Calculated properties

Calculations on NaBaZrBiO6 in #131 with PBE yield an energy relative to the ordered F-43m structure of -0.350 meV per atom.

Calculations on ordered Ba0.5Sr0.5Hf0.5Zr0.5O3 in #129 with HSEsol (remark: doubtful: it includes the strain energy of another functional's geometry) yield an energy relative to the ordered F-43m structure of 0.325 meV per atom.

With revPBE, we obtain for CuGaSi in P4/nmm (remark: doubtful: it includes the strain energy of another functional's geometry) an energy relative to the ordered F-43m structure of -27.42 meV per atom.

Calculations on ZrNF in #131 with PBEsol yield an energy relative to the ordered F-43m structure of 280.7 meV per atom.